r2SCAN predicts that hexagonal Cu$_6$AuSi [P$\bar{6}$m2] has a bare conduction-electron plasma energy E$_p$ of 5.99 eV, a lowest principal unscreened plasma frequency of 5.38 eV, a ħω of the lowest plasmon of 11.87 eV, a plasmonic FOM (−Re ε/Im ε) at 633 nm of 1.2, an α$_s$ (opaque sample) of 26 % and a visible transmittance T$_{vis}$ at a film thickness of 10 nm of 29 %.

r2SCAN predicts that orthorhombic La$_3$Au$_2$Zn [Cmmm] has a bare conduction-electron plasma energy E$_p$ of 4.41 eV, a lowest principal unscreened plasma frequency of 4.13 eV, a ħω of the lowest plasmon of 11.78 eV, a plasmonic FOM (−Re ε/Im ε) at 633 nm of 0.31, an α$_s$ (opaque sample) of 37 % and a visible transmittance T$_{vis}$ at a film thickness of 10 nm of 28 %.

r2SCAN predicts that tetragonal Ag$_6$ZnIn$_2$ [P4$_2$/mnm] has a bare conduction-electron plasma energy E$_p$ of 7.67 eV, a ħω of the lowest plasmon of 8.79 eV, a plasmonic FOM (−Re ε/Im ε) at 633 nm of 1.6, an α$_s$ (opaque sample) of 18 %, a visible transmittance T$_{vis}$ at a film thickness of 10 nm of 31 % and an energy width ΔE of the hyperbolic window of 0.00 eV.

r2SCAN+rVV10 gives monoclinic Ba$_2$PtP$_2$ [C2/m] a bare conduction-electron plasma energy E$_p$ of 2.30 eV, a lowest principal unscreened plasma frequency of 0.88 eV, a ħω of the lowest plasmon of 11.67 eV, an α$_s$ (opaque sample) of 61 %, a visible transmittance T$_{vis}$ at a film thickness of 10 nm of 47 % and an energy width ΔE of the hyperbolic window of 0.12 eV.

r2SCAN predicts that La5CoAl2 [Pbam] has a bare conduction-electron plasma energy E$_p$ of 2.09 eV, a lowest principal unscreened plasma frequency of 1.78 eV, a ħω of the lowest plasmon of 11.77 eV, a plasmonic FOM (−Re ε/Im ε) at 633 nm of 0.11, an α$_s$ (opaque sample) of 40 % and a visible transmittance T$_{vis}$ at a film thickness of 10 nm of 21 %.

r2SCAN gives monoclinic NbCuZn$_{11}$ [C2/m] a bare conduction-electron plasma energy E$_p$ of 4.37 eV, a lowest principal unscreened plasma frequency of 3.92 eV, a ħω of the lowest plasmon of 13.29 eV, an α$_s$ (opaque sample) of 41 %, a visible transmittance T$_{vis}$ at a film thickness of 10 nm of 16 % and an energy width ΔE of the hyperbolic window of 0.00 eV.

r2SCAN predicts that tetragonal Cu$_3$Zn [I4/mmm] has a bare conduction-electron plasma energy E$_p$ of 9.50 eV, a lowest principal unscreened plasma frequency of 9.39 eV, a ħω of the lowest plasmon of 10.53 eV, a plasmonic FOM (−Re ε/Im ε) at 633 nm of 6.3, an α$_s$ (opaque sample) of 16 % and a visible transmittance T$_{vis}$ at a film thickness of 10 nm of 53 %.

r2SCAN predicts that orthorhombic MgPd$_2$Au$_5$ [Pbam] has a bare conduction-electron plasma energy E$_p$ of 5.35 eV, a lowest principal unscreened plasma frequency of 5.17 eV, a plasmonic FOM (−Re ε/Im ε) at 633 nm of 0.70, an α$_s$ (opaque sample) of 32 %, a visible transmittance T$_{vis}$ at a film thickness of 10 nm of 32 % and an energy width ΔE of the hyperbolic window of 0.00 eV.

r2SCAN predicts that orthorhombic HfTa$_2$Nb [Immm] has a bare conduction-electron plasma energy E$_p$ of 6.23 eV, a lowest principal unscreened plasma frequency of 5.60 eV, a ħω of the lowest plasmon of 19.95 eV, a plasmonic FOM (−Re ε/Im ε) at 633 nm of 0.89, an α$_s$ (opaque sample) of 32 % and a visible transmittance T$_{vis}$ at a film thickness of 10 nm of 40 %.

r2SCAN predicts that SrRh2Ga2B [P4/mmm] has a bare conduction-electron plasma energy E$_p$ of 3.40 eV, a lowest principal unscreened plasma frequency of 3.13 eV, a ħω of the lowest plasmon of 14.44 eV, an α$_s$ (opaque sample) of 51 %, a visible transmittance T$_{vis}$ at a film thickness of 10 nm of 36 % and an energy width ΔE of the hyperbolic window of 0.00 eV.

r2SCAN gives rhombohedral MgZr$_3$Ir$_4$ [R$\bar{3}$m] a bare conduction-electron plasma energy E$_p$ of 4.78 eV, a lowest principal unscreened plasma frequency of 4.53 eV, a ħω of the lowest plasmon of 14.17 eV, an α$_s$ (opaque sample) of 46 %, a visible transmittance T$_{vis}$ at a film thickness of 10 nm of 36 % and an energy width ΔE of the hyperbolic window of 0.00 eV.

r2SCAN predicts that tetragonal Pd$_6$ZnSb [P4/mmm] has a bare conduction-electron plasma energy E$_p$ of 3.87 eV, a lowest principal unscreened plasma frequency of 3.69 eV, a plasmonic FOM (−Re ε/Im ε) at 633 nm of 0.31, an α$_s$ (opaque sample) of 36 %, a visible transmittance T$_{vis}$ at a film thickness of 10 nm of 16 % and an energy width ΔE of the hyperbolic window of 0.00 eV.

r2SCAN gives cubic ScMgCu$_2$ [Fm$\bar{3}$m] a bare conduction-electron plasma energy E$_p$ of 5.81 eV, a ħω of the lowest plasmon of 12.88 eV, a plasmonic FOM (−Re ε/Im ε) at 633 nm of 1.2, an α$_s$ (opaque sample) of 31 %, a visible transmittance T$_{vis}$ at a film thickness of 10 nm of 53 % and a mean imaginary dielectric constant ε₂ due to interband transitions at wavelengths of 800 to 2500 nm of 29.

r2SCAN predicts that ScNi4Cu8 [I4/mmm] has a bare conduction-electron plasma energy E$_p$ of 4.03 eV, a plasmonic FOM (−Re ε/Im ε) at 633 nm of 0.25, an α$_s$ (opaque sample) of 34 %, a visible transmittance T$_{vis}$ at a film thickness of 10 nm of 21 %, an energy width ΔE of the hyperbolic window of 0.00 eV and a mean imaginary dielectric constant ε₂ due to interband transitions at wavelengths of 800 to 2500 nm of 45.

r2SCAN predicts that trigonal La$_2$Pd$_4$InSn [P$\bar{3}$m1] has a bare conduction-electron plasma energy E$_p$ of 4.39 eV, a lowest principal unscreened plasma frequency of 2.61 eV, a ħω of the lowest plasmon of 11.51 eV, a plasmonic FOM (−Re ε/Im ε) at 633 nm of 0.55, an α$_s$ (opaque sample) of 41 % and a visible transmittance T$_{vis}$ at a film thickness of 10 nm of 52 %.

r2SCAN gives tetragonal Ru$_2$CrAl [P4/mmm] a bare conduction-electron plasma energy E$_p$ of 3.66 eV, a lowest principal unscreened plasma frequency of 1.24 eV, a ħω of the lowest plasmon of 20.24 eV, an α$_s$ (opaque sample) of 40 %, a visible transmittance T$_{vis}$ at a film thickness of 10 nm of 12 % and an energy width ΔE of the hyperbolic window of 0.00 eV.

r2SCAN gives tetragonal ZnGa$_5$Sn [P4/mmm] a bare conduction-electron plasma energy E$_p$ of 8.94 eV, a lowest principal unscreened plasma frequency of 8.74 eV, a ħω of the lowest plasmon of 13.63 eV, a plasmonic FOM (−Re ε/Im ε) at 633 nm of 2.1, an α$_s$ (opaque sample) of 12 % and a visible transmittance T$_{vis}$ at a film thickness of 10 nm of 10 %.

r2SCAN predicts that rhombohedral Sc$_3$AuZn$_8$ [R3m] has a bare conduction-electron plasma energy E$_p$ of 2.98 eV, a lowest principal unscreened plasma frequency of 2.70 eV, a ħω of the lowest plasmon of 13.30 eV, a plasmonic FOM (−Re ε/Im ε) at 633 nm of 0.39, an α$_s$ (opaque sample) of 37 % and a visible transmittance T$_{vis}$ at a film thickness of 10 nm of 27 %.

r2SCAN+rVV10 gives orthorhombic Y$_5$Ge$_2$Bi$_2$ [Cmce] a bare conduction-electron plasma energy E$_p$ of 1.74 eV, a lowest principal unscreened plasma frequency of 1.29 eV, a ħω of the lowest plasmon of 14.54 eV, an α$_s$ (opaque sample) of 56 %, a visible transmittance T$_{vis}$ at a film thickness of 10 nm of 32 % and an energy width ΔE of the hyperbolic window of 0.00 eV.

r2SCAN predicts that orthorhombic Ca$_2$AgIn$_5$ [Cmcm] has a bare conduction-electron plasma energy E$_p$ of 3.58 eV, a lowest principal unscreened plasma frequency of 2.41 eV, a ħω of the lowest plasmon of 10.81 eV, a plasmonic FOM (−Re ε/Im ε) at 633 nm of 0.36, an α$_s$ (opaque sample) of 35 % and a visible transmittance T$_{vis}$ at a film thickness of 10 nm of 17 %.

r2SCAN predicts that hexagonal La$_3$Rh$_2$PdSn$_3$ [P$\bar{6}$2m] has a bare conduction-electron plasma energy E$_p$ of 2.93 eV, a lowest principal unscreened plasma frequency of 2.40 eV, a ħω of the lowest plasmon of 13.30 eV, an α$_s$ (opaque sample) of 47 %, a visible transmittance T$_{vis}$ at a film thickness of 10 nm of 23 % and an energy width ΔE of the hyperbolic window of 0.00 eV.

r2SCAN gives monoclinic Pt$_7$Cu$_3$ [C2/m] a bare conduction-electron plasma energy E$_p$ of 4.66 eV, a lowest principal unscreened plasma frequency of 3.68 eV, a plasmonic FOM (−Re ε/Im ε) at 633 nm of 0.83, an α$_s$ (opaque sample) of 24 %, a visible transmittance T$_{vis}$ at a film thickness of 10 nm of 19 % and an energy width ΔE of the hyperbolic window of 0.00 eV.

r2SCAN gives Sc3ZrAl8 [R3m] a bare conduction-electron plasma energy E$_p$ of 3.05 eV, a lowest principal unscreened plasma frequency of 2.55 eV, a ħω of the lowest plasmon of 15.54 eV, an α$_s$ (opaque sample) of 41 %, a visible transmittance T$_{vis}$ at a film thickness of 10 nm of 15 % and an energy width ΔE of the hyperbolic window of 0.00 eV.

r2SCAN predicts that rhombohedral Sc$_8$C$_3$OSe$_3$ [R$\bar{3}$m] has a bare conduction-electron plasma energy E$_p$ of 2.59 eV, a lowest principal unscreened plasma frequency of 1.73 eV, a ħω of the lowest plasmon of 18.02 eV, an α$_s$ (opaque sample) of 64 %, a visible transmittance T$_{vis}$ at a film thickness of 10 nm of 43 % and an energy width ΔE of the hyperbolic window of 0.00 eV.

r2SCAN predicts that orthorhombic Ti$_2$Ir$_3$Pt$_3$ [Pmmm] has a bare conduction-electron plasma energy E$_p$ of 4.92 eV, a lowest principal unscreened plasma frequency of 4.30 eV, an α$_s$ (opaque sample) of 39 %, a visible transmittance T$_{vis}$ at a film thickness of 10 nm of 8 %, an energy width ΔE of the hyperbolic window of 0.00 eV and a mean imaginary dielectric constant ε₂ due to interband transitions at wavelengths of 800 to 2500 nm of 26.

r2SCAN gives MgIn15Sn4 [P4/mmm] a bare conduction-electron plasma energy E$_p$ of 7.59 eV, a lowest principal unscreened plasma frequency of 6.39 eV, a ħω of the lowest plasmon of 11.54 eV, a plasmonic FOM (−Re ε/Im ε) at 633 nm of 2.1, an α$_s$ (opaque sample) of 11 % and a visible transmittance T$_{vis}$ at a film thickness of 10 nm of 13 %.

r2SCAN gives Ag9ZnIn2 [P4/mmm] a bare conduction-electron plasma energy E$_p$ of 7.62 eV, a lowest principal unscreened plasma frequency of 6.84 eV, a plasmonic FOM (−Re ε/Im ε) at 633 nm of 2.8, an α$_s$ (opaque sample) of 15 %, a visible transmittance T$_{vis}$ at a film thickness of 10 nm of 37 % and an energy width ΔE of the hyperbolic window of 0.00 eV.

r2SCAN gives rhombohedral Ti$_2$SnP [R3m] a bare conduction-electron plasma energy E$_p$ of 3.74 eV, a lowest principal unscreened plasma frequency of 2.89 eV, a ħω of the lowest plasmon of 17.78 eV, an α$_s$ (opaque sample) of 47 %, a visible transmittance T$_{vis}$ at a film thickness of 10 nm of 24 % and an energy width ΔE of the hyperbolic window of 0.00 eV.

r2SCAN gives cubic YPdZnIn [F$\bar{4}$3m] a bare conduction-electron plasma energy E$_p$ of 5.03 eV, a ħω of the lowest plasmon of 12.79 eV, a plasmonic FOM (−Re ε/Im ε) at 633 nm of 0.88, an α$_s$ (opaque sample) of 40 %, a visible transmittance T$_{vis}$ at a film thickness of 10 nm of 39 % and a mean imaginary dielectric constant ε₂ due to interband transitions at wavelengths of 800 to 2500 nm of 28.

r2SCAN gives cubic Ni$_6$Pd$_2$N [Fm$\bar{3}$m] a bare conduction-electron plasma energy E$_p$ of 3.19 eV, a plasmonic FOM (−Re ε/Im ε) at 633 nm of 0.41, an α$_s$ (opaque sample) of 35 %, a visible transmittance T$_{vis}$ at a film thickness of 10 nm of 21 % and a mean imaginary dielectric constant ε₂ due to interband transitions at wavelengths of 800 to 2500 nm of 53.

r2SCAN gives CuAuSi [F-43m] a bare conduction-electron plasma energy E$_p$ of 8.90 eV, a ħω of the lowest plasmon of 13.78 eV, a plasmonic FOM (−Re ε/Im ε) at 633 nm of 7.0, an α$_s$ (opaque sample) of 17 %, a visible transmittance T$_{vis}$ at a film thickness of 10 nm of 63 % and a mean imaginary dielectric constant ε₂ due to interband transitions at wavelengths of 800 to 2500 nm of 15.

r2SCAN gives hexagonal CuAuO$_2$ [P6$_3$/mmc] a bare conduction-electron plasma energy E$_p$ of 3.41 eV, a lowest principal unscreened plasma frequency of 2.77 eV, a ħω of the lowest plasmon of 1.55 eV, an above-plasmon transparency window width of 0.00 eV, an α$_s$ (opaque sample) of 57 % and a visible transmittance T$_{vis}$ at a film thickness of 10 nm of 49 %.